Task: estimate the r2SCAN0 result for AlCaNaF6 (space group P321).
Answer: ΔH_f -3.9 eV per atom

Task: estimate the r2SCAN+rVV10 result for FeMnKF6 (space group F-43m).
Answer: ΔH_f -2.9 eV per atom

Q: What does r²SCAN give for Mg5Cu4S7 (space group P-3m1)?
A: The ΔH_f is -1.1 eV per atom.

Task: estimate the PBE result for NbMnO4 (space group I41md).
Answer: ΔH_f -2.2 eV per atom

Q: What does r2SCAN+rVV10 give for Au2TlRbBr6 (space group Cm) (spin polarization neglected)?
A: The ΔH_f is -0.7 eV per atom.

Q: What does r²SCAN give for Pd3Tb3Sb4 (space group I-43d)?
A: The ΔH_f is -1.0 eV per atom.

Q: What does r²SCAN give for LiYSiO4 (space group P21/c)?
A: The ΔH_f is -3.3 eV per atom.

Q: What does PBE give for Mg3Tm (space group C2/m)?
A: The ΔH_f is 0.0 eV per atom.

Q: What does r²SCAN give for Y3C2 (space group P-3m1)?
A: The ΔH_f is -0.4 eV per atom.

Q: What does HSE06 give for monoclinic aluminum niobate (space group C2/m)?
A: The ΔH_f is -3.0 eV per atom.

Task: estimate the r2SCAN+rVV10 result for Cr6Al7Cu7Se20 (space group C2).
Answer: ΔH_f -0.6 eV per atom

As measured, PtNd (phase not stated) has a formation enthalpy of -208.8 kJ/mol, or -1.082 eV/atom (298 K, high temperature calorimetry).
Task: estimate the PBE result for CrB-type PtNd.
Answer: ΔH_f -1.1 eV per atom

Experiment gives TlCl (Pm-3m) a formation enthalpy of -48.6 kcal/mol (298 K).
Task: estimate the r²SCAN result for thallium(I) chloride (space group Fm-3m).
Answer: ΔH_f -1.2 eV per atom

Task: estimate the r2SCANh result for magnesium tin nitride (space group Pmc21).
Answer: ΔH_f -0.5 eV per atom

Q: What does r²SCAN give for ThBC (space group Cmcm) (no spin)?
A: The ΔH_f is -0.5 eV per atom.

Q: What does r²SCAN give for Ni2MnTa6 (space group I4/mcm)?
A: The ΔH_f is -0.1 eV per atom.

Task: estimate the r²SCAN result for InTlO2Cl2 (space group Pmm2).
Answer: ΔH_f -1.2 eV per atom

Q: What does r2SCAN+rVV10 give for BaSiOS2 (space group P21)?
A: The ΔH_f is -2.2 eV per atom.

Q: What does r²SCAN give for Ni6Fe2MgGe4 (space group P6/mmm)?
A: The ΔH_f is -0.1 eV per atom.

Q: What does r²SCAN give for KLiBe2H6 (space group C2)?
A: The ΔH_f is -0.3 eV per atom.

Task: estimate the PBE result for SnAlSc6B2 (space group Fm-3m).
Answer: ΔH_f -0.5 eV per atom

Q: What does r²SCAN give for W2CrReB4 (space group Pmm2) (no spin)?
A: The ΔH_f is -0.3 eV per atom.

Task: estimate the r²SCAN result for manganese chromate (space group Cmmm).
Answer: ΔH_f -2.1 eV per atom

Q: What does r2SCAN+rVV10 give for GeAs (space group C2)?
A: The ΔH_f is 0.1 eV per atom.